DFT results

- gaseous Ga(SMe)2, name: bis(methanethiolato)gallium: ωB97M-V//ωB97X-D3(BJ) (remark: not checked against measurements) adiabatic electron affinity 2.27 eV